ωB97M-V//ωB97X-D3(BJ) gives gaseous TaCl4(NMe2) (name: tetrachloro(dimethylamido)tantalum) a Ta 5d character of the excess-electron orbital in the relaxed anion of 74 %, a Cl 3p character of the excess-electron orbital in the relaxed anion of 17 %, a fraction of the relaxed anion's excess-electron orbital outside the occupied free-atom shells of 7 % and a r_rms of the extra electron's orbital in the relaxed anion of 1.7 Å. harmonic transition-state theory on r2SCAN+rVV10//rev-vdW-DF2 predicts that the reaction Al(N(CH3)2)Cl2* → AlCl2* + N(CH3)2* on Al/Rh-terminated RhAl(110) (remark: the same calculation in rev-vdW-DF2 missed its lab check on barriers) has a log10(k_1/s⁻¹), forward step, T = 200 °C of 6.1, a log10(k_1/s⁻¹), forward step, T = 300 °C of 7.3, a log10(k_1/s⁻¹), forward step, T = 400 °C of 8.1, a base-10 logarithm of the per-site reverse rate constant in s⁻¹ at 300 °C and unit coverages of 10.2 and a common logarithm of the reaction probability per molecule striking the surface from the gas at 300 °C of 0.0. RPBE//rev-vdW-DF2 gives the reaction AlH(CH3)2I* → Al(CH3)2I* + H* on Al-terminated Al3Ti(110) (remark: a bond is so stretched that an adsorbate may be little more than its pieces) an intrinsic activation energy of the surface step, from the adsorbed reactant of 0.13 eV. HSE06 ΔSCF on r2SCAN+rVV10 geometries predicts that a surface Si atom (bonded to O and 2 C, and to C of the adsorbate; 1.4 Å below the adsorbate-free surface's top heavy atom) beside reacted hexafluorobutadiene (turned into C5H3F6 (with CH3 from the slab, on Si)) on (101) face of alpha-cristobalite SiO2 with 2.4 O-bound trimethylsilyl groups and 2.4 OH groups per square nanometre (at a coverage of 0.61/nm²) (remark: its lab check passed, but had no case like this; one of several forms of this termination; other products may be lower) has a Si 2p3/2 core-level binding energy (CLBE, from the surface's pre-adsorption vacuum level, aligned to one measured peak) of 106.23 eV and a silicon 2p3/2 core-electron binding energy shift (ΔCEBE) from the same level in the substrate of -1.64 eV. r2SCAN+rVV10 gives the etch step (*Si)2(*SiH)SiH + CF2(g) → (*Si)(*SiH)SiH-CF2-*Si (CF2 inserting into the Si-Si back bond) on (2×1)-reconstructed Si(100) carrying one H on every dimer atom (surface unit cell of 1.18 nm²) (remark: not checked against measurements) an E_ads before reaction (negative = bound) of -0.20 eV and a ΔE from the separated reactants to the product of -1.79 eV. DFT-PBEsol gives vacancy-compensated P42/nmc ZrO2 with 12.5 cation% Y and 3.12% of the O sites empty (dopants filling adjacent cation layers in sequence, layer normal along c of the polar phase) (Zr28Y4O62 supercell, zero stress) (remark: the same calculation in r2SCAN+rVV10 missed its lab check; the tetragonal cell is distorted, and is tetragonal only on average; the cell is held, and may deform if free; the atoms moved further after the cell was relaxed, which leaves some stress) an ε_r^S (static, mean) of 33.5, a lowest eigenvalue of the clamped static dielectric tensor of 31.3, a second-largest principal static permittivity at constant strain of 33.6 and a largest principal static ε_r at constant strain of 35.5. r2SCAN-D4//PBE0-D3(BJ) gives the gas-phase reaction [SiF2]2 → 2 SiF2 (remark: not checked against measurements) a Δ_dissH(298 K) of 48.1 kJ/mol. ωB97X-D3(BJ) gives gaseous Hf(NEt2)4⁺ (doublet, cation of: tetrakis(diethylamido)hafnium) a zero-point energy E_ZP of 15.217 eV. RPBE on r2SCAN geometries gives Li migration by the vacancy mechanism in Ti5Si3 in P63/mcm (on Ti's site, paired with a vacancy of Ti) (remark: not checked against measurements; activation energies built on it missed their lab check) a migration energy along [001] of 2.40 eV, an upper bound on the 3D migration barrier of 2.58 eV and an energy of the highest solute–vacancy exchange transition state above the lowest-energy solute–vacancy pair of 1.47 eV. DFT-PBEsol predicts that fcc Al Σ3 (441)/(225) [1-10] asymmetric tilt grain boundary (remark: not checked against measurements) has a work of separation of the interface of 2.03 J/m^2. HSE06 on r2SCAN geometries gives an O atom (bonded to 4 In at 2.09 to 2.26 Å) in amorphous In-Ga-Zn oxide (In:Ga:Zn = 4:1:1) (defect-free, quenched sample 3) (remark: such values missed their lab check; a learned potential made the glass) a ¹⁷O quadrupolar coupling constant C_Q of 2.39 MHz. HSE06 (relaxed in HSE06) predicts that hydrogen interstitial defect in amorphous In-Ga-Zn oxide of metal composition In:Ga:Zn = 3:1:1 (independent structural model 2 with 168 atoms) (remark: a learned potential made the glass; not checked against measurements; the RPA puts such levels lower in energy) has a +1/-1 charge-state transition level measured downward from the CBM (each charge at its preferred site, non-hydride configurations excluded at -1) of -1.05 eV and a depth of the thermodynamic transition level ε(+1/-1) below the CBM, using the most stable site for each charge of -0.81 eV. DFT (r2SCAN) predicts that an unsupported (11-20) film with a thickness of 0.68 nm, made of hexagonal Ru in P63/mmc (at 300 K, for charge transport in the [0001] direction in a slab of 5 atomic planes) (remark: not checked against measurements; magnetic here, unlike the bulk, perhaps spuriously; functionals differ widely on its moments) has a width-normalised ballistic conductance for a chemical potential shift of -0.2 eV of 10.5 G₀/nm, a width-normalised ballistic conductance for a chemical potential shift of -0.1 eV of 9.98 G₀/nm, a width-normalised ballistic conductance for a chemical potential shift of +0.1 eV of 10.4 G₀/nm and a width-normalised ballistic conductance for a chemical potential shift of +0.2 eV of 10.8 G₀/nm. DFT (r2SCAN) predicts that a F interstitial in m-HfO2 (spin magnetic moments of 1 and 0 μB in charge states 0 and -1, respectively, metastable in charge state 0) (remark: the host also self-traps holes; from an extrapolated curve; such barriers missed their lab check, and real ones can be far lower) has a classical barrier to hole trapping by the defect in charge state -1, from configuration-coordinate curves of 0.09 eV and a Marcus-theory energy barrier to hole capture, initial charge -1 of 0.11 eV. ωB97X-D3(BJ) predicts that gaseous Mo(O)H2 (name: dihydridooxomolybdenum) has a Hirshfeld charge of the molybdenum atom of 0.66 e, a Hirshfeld charge of the oxygen atom of -0.32 e, a Hirshfeld charge on each H atom of -0.17 e, a Hirshfeld atomic spin population of molybdenum of 2.02, a Hirshfeld atomic spin population of oxygen of -0.05 and a Hirshfeld atomic spin population of each H of 0.01. ωB97M-V//ωB97X-D3(BJ) predicts that the dissociation of gas-phase RuOF3⁺ into RuF3⁺ and O (remark: not checked against measurements; a ground state's spin is unsure) has an E_diss at 0 K of 3.29 eV. hybrid DFT (HSE06) predicts that substitutional Ge on the Al site in YAG (Y3Al5O12) in Ia-3d (Wyckoff position 24d, 4 O neighbors, mean distance 1.77 Å, chemical potentials referenced to the elemental phases (Δμ_i = 0)) (remark: not checked against measurements) has a formation energy ΔE_f with the Fermi level at the center of the bandgap of 3.50 eV, a defect charge state q (E_F at midgap) of 1 e, a defect formation energy of the +1 charge state for E_F at the valence band edge of 0.36 eV and a defect formation energy of the -1 charge state for E_F at the valence band edge of 11.13 eV. PBE0-D3(BJ)//ωB97X-D3(BJ) gives the gas-phase dissociation NHMe → CH2=NH + H (parent molecule: methylaminyl radical) (remark: not checked against measurements) a D_0 of 1.45 eV. r2SCAN+rVV10 predicts that one Ca atom on a free-standing pristine PtSe2 monolayer with the octahedral 1T structure (at its final position after adsorption) (remark: this method missed its lab check) has a d_⊥ from the sheet mid-plane of 2.73 Å. HSE06 (relaxed in HSE06) + transition-state theory with r2SCAN prefactors predicts that hydrogen interstitial defect in amorphous In-Ga-Zn oxide of metal composition In:Ga:Zn = 2:1:3 (independent structural model 6 with 162 atoms) (remark: a learned potential made the glass; the activation energy is too high, to judge by measurements) has an Arrhenius E_a of defect diffusivity D, charge +1, 100–400 °C of 1.42 eV and a log10 D_0 (cm²/s), q = +1, 100–400 °C of -1.0. r2SCAN + Landauer transport gives the Cu/Cu via interface, fcc (001) on both sides, with 15.6 O atoms/nm² at the interface (sequence from the lowest layer up, close-packed atomic rows parallel to each other) (remark: this method missed its lab check on sharp joins of pure metals; an idealized interface; it has moments that may be an artifact; a lower structure may exist) a spin-up areal resistance of 6.75 fΩ m² and a spin-down specific resistance of 9.02 fΩ m². PBEsol on r2SCAN+rVV10 geometries predicts that anatase TiO2 with 2 Al for Ti and 2 Sb for Ti in 8 formula units (lowest arrangement found, stress-free, space group C2/m, the ideal anatase cell's axes a ≤ b) (remark: this method missed its lab check) has an ε_∞ along a of 5.19, an optical dielectric constant along the b axis of 5.13 and a cc component of the high-frequency dielectric tensor ε_∞ of 4.87. scalar-relativistic r2SCAN gives a two-atom system of uncharged N and Ag in free space (most stable electronic state found) a gap from the lowest to the next electron configuration found with the atoms 0.5 Å apart of 0.91 eV, a gap from the lowest to the next electron configuration found with the atoms 0.9 Å apart of 0.98 eV, a gap from the lowest to the next electron configuration found with the atoms 1 Å apart of 0.96 eV, a gap from the lowest to the next electron configuration found with the atoms 1.1 Å apart of 0.82 eV, a gap from the lowest to the next electron configuration found with the atoms 1.2 Å apart of 0.77 eV and a gap from the lowest to the next electron configuration found with the atoms 1.3 Å apart of 0.81 eV. DFT (r2SCAN) gives the P21/c monoclinic phase of Hf0.5Zr0.5O2 with Ga dopants at 6.25% of cation sites and charge-neutralizing O vacancies at 1.56% of sites (in-plane lattice fixed to the polar phase's (001) plane at +1% biaxial strain, most stable orientation of this phase, one Hf15Zr15Ga2O63 special quasirandom structure) (remark: not checked against measurements) an ε_r^S (static, mean) of 18.5, an out-of-plane static dielectric constant at constant strain, long and twofold axes lying in the film plane of 21.1, a mean optical dielectric constant of 4.63, a lowest eigenvalue of the clamped static dielectric tensor of 15.6, a second-largest principal static permittivity at constant strain of 18.6 and a largest principal static ε_r at constant strain of 21.3. LAK on r2SCAN geometries predicts that a Zn atom (neighbours O at 1.91, 2.00 and 2.03 Å; nearest metal Zn at 2.90 Å; 2.0 Å from the defect) at an O vacancy (charge +1; the missing O was bonded to 2 Ga and 2 Zn; nearest metals Ga at 1.8 Å, Zn at 2.0 Å, Zn at 2.3 Å, Ga at 2.4 Å and Ga at 3.6 Å) in amorphous phase of InGaZnO4 (3 K/ps quench) (remark: a learned potential made the glass; this form is never the stable one in HSE06) has a s-like net spin within the atom's PAW radius of 0.016 electrons, a p contribution to the atom's net spin in its projector augmented-wave (PAW) sphere of 0.028 electrons and a d-orbital spin population in the atom's PAW sphere of 0.019 electrons. unimolecular rate theory on r2SCAN-D4//PBE0-D3(BJ) gives gaseous PhMe (p = 10 Pa, p(N2) = 100 Pa) (remark: the same calculation in ωB97M-V missed its lab check on main-group rates; faster routes may be missing) an upper bound on the total one-step unimolecular decomposition rate constant, as log10(k/s⁻¹), at 100 °C of -33.3, an upper bound on the total one-step unimolecular decomposition rate constant, as log10(k/s⁻¹), at 200 °C of -22.8, an upper bound on the total one-step unimolecular decomposition rate constant, as log10(k/s⁻¹), at 300 °C of -15.9, an upper bound on the total one-step unimolecular decomposition rate constant, as log10(k/s⁻¹), at 400 °C of -11.1 and a temperature for an upper-limit total one-step unimolecular decomposition rate of 0.01 s⁻¹ of 715 °C. transition-state theory on optB88-vdW//r2SCAN+rVV10 predicts that the reaction [C4H9N]H* + HfCl4 → [C4H9N]HfCl3* + HCl at a full inhibitor layer of butylamine (bound by BuNH2 → C4H10N* + ½ H2; 6.1 per nm²) on clean W(110) surface (at a gas pressure of 10 Pa, in a 1.48 nm² simulation cell) (remark: not checked against measurements; from a constrained structure, not a true saddle; with estimated vibrations) has a log10 of the rate constant from the adsorbed state in s⁻¹ at 250 °C of -34.6. B3LYP-D4/C-PCM with no outer waters gives Cu(C3H4N2)(H2O)2⁺ (aq) (distorted T-shaped, singlet, ligand bound by 1 ring N, protonated at ring N; ligand, in any protonation state: imidazole) a copper–ring nitrogen bond length of 1.906 Å, a shortest Cu–OH2 bond length of 1.976 Å and a maximum Cu–O distance to coordinated water of 2.325 Å. B2GP-PLYP-D3(BJ)//ωB97X-D3(BJ) gives the reaction SiBr3I(g) + e⁻ → SiBr3(g) + I⁻(g) (remark: not checked against measurements) a minimum energy thermochemically required for the reaction at 0 K of 0.03 eV. DFT (r2SCAN) predicts that an O vacancy filled by one H in amorphous In-Ga-Zn oxide, In:Ga:Zn atomic ratio 1:3:6 (E_F − E_CBM = 0, vs. ½O2 and ½H2) (remark: a learned potential made the glass; not checked against measurements) has a std. dev. of formation energy over sites, q = +1 of 0.33 eV. B3LYP-D4/C-PCM with no outer waters gives [NiCl3(OH)(H2O)]²⁻ in aqueous solution (distorted trigonal bipyramidal, triplet) (remark: a species may have a lower form) a maximum harmonic frequency ω_max of 3798 cm-1. LAK on r2SCAN geometries predicts that an H atom (of a hydroxyl; nearest O at 0.981 and 1.69 Å; its O has Zn at 1.91 Å (which has 5 O), In at 2.10 Å (5 O)) at interstitial H (charge -1; as a hydroxyl; nearest metals Zn at 2.4 Å, In at 2.7 Å, Ga at 2.7 Å, Zn at 2.7 Å and In at 2.8 Å) in amorphous In-Ga-Zn-O (In:Ga:Zn = 1:3:2) (remark: such values missed their lab check, which had only other elements; a learned potential made the glass; metals trap two of the electrons, and in HSE06 such forms are almost never as stable as charge +1; includes a lasting rearrangement of the glass) has a C_Q (e²qQ/h) of ²H of 0.233 MHz and an asymmetry η_Q of the quadrupole coupling tensor of 0.07.